Simulation summary

chalcopyrite cadmium tin arsenide; hybrid DFT (HSE06); calculated energy band gap 0.2 eV; vs expt.: band gap = 0.26 eV (chalcopyrite, 298 K)
monoclinic GeSi2O6 (space group C2), uniaxially strained by -3% along [100]; DFT (PBE); calculated energy band gap 4.5 eV
cubic calcium tin oxide (space group Pm-3m), same cell size and shape as SrSnO3; DFT (PBE) (remark: doubtful); calculated energy band gap 0.9 eV; vs expt.: unstrained CaSnO3 (orthorhombic perovskite): band gap = 4.4 eV
tetragonal HZO (space group I4_1/a); HSE06@PBE; calculated energy band gap 6.3 eV
orthorhombic aluminium vanadate (space group Cmmm); hybrid DFT (HSE06); calculated energy band gap 1.5 eV
hexagonal zinc telluride (space group P6_3/mmc); hybrid DFT (HSE06); calculated energy band gap 0.0 eV; vs expt.: ZnTe (phase not stated): band gap = 2.26 eV (300 K, direct; zincblende and wurtzite not distinguished)
triclinic Rh2NiCuF12 (space group P-1); DFT (PBE); calculated energy band gap 0.0 eV
Zr3SSe5, freestanding sheet; hybrid DFT (HSE06); calculated energy band gap 1.3 eV
Ga3AlAs4 (space group Amm2), +2.25% shear strain between [100] and [010]; hybrid DFT (HSE06); calculated energy band gap 1.3 eV; vs expt.: Ga0.75Al0.25As (alloy, F-43m): band gap = 1.81 eV (film, 300 K, direct, reflectivity)
chalcopyrite ZnGeAs2 (space group I-42d), -1.5% biaxial strain in the (110) plane; HSE06@PBE; calculated energy band gap 1.0 eV; vs expt.: unstrained ZnGeAs2 (chalcopyrite, I-42d): band gap = 1.15 eV (300 K)
wurtzite zinc sulphide, (0001) in-plane biaxial strain of +2%; HSE06@PBE; calculated energy band gap 3.1 eV; vs expt.: unstrained ZnS (2H, P63mc): band gap = 3.91 eV (2 K, gap at Gamma)
CdZnS2 (space group P3m1), +2.4% biaxial strain in the (10-10) plane, other dimensions held; PBE0@PBE; calculated energy band gap 2.7 eV
hexagonal MoTaS4 (space group P-6m2), (0001) in-plane biaxial strain of -1.2%; DFT-LDA; calculated energy band gap 0.0 eV
trigonal AlGa2PAs2 (space group P3m1), uniaxially strained by -2.4% along [0001]; PBE0@PBE; calculated energy band gap 2.1 eV
ZnCdSeTe (space group P3m1); PBE0@PBE; calculated energy band gap 2.3 eV
tetragonal Co2CaGe2 (space group I4/mmm); AM05; calculated energy band gap 0.0 eV